DFT results

| crystal | symmetry | case | method | remark | highest Γ-point phonon frequency [cm^-1] |
|---|---|---|---|---|---|
| tungsten zinc silicide (WZnSi2) | I-4m2 | - | SevenNet-0 (machine-learned potential) | without LO-TO splitting | 345 |
| PtVGeSi | P4mm | - | PBEsol | without LO-TO splitting | 314 |
| SrMnWO6 | P312 | - | PBEsol | without LO-TO splitting | 784 |
| AgZnInTe3 | Cm | - | MACE-MPA-0 (machine-learned potential) | without LO-TO splitting | 172 |
| iron boride (FeB2) | P6/mmm | lattice fixed to that of TaB2 | PET-OMat-S (machine-learned potential) | without LO-TO splitting | 639 |
| intermetallic ZrPd2Co | P4/mmm | - | PBEsol | without LO-TO splitting | 221 |
| intermetallic CaCoNi2Ga4 | R-3m | - | PBEsol | without LO-TO splitting | 251 |
| scandium bismuth sulfide (ScBi2S4) | R-3m | - | rVV10 | without LO-TO splitting | 286 |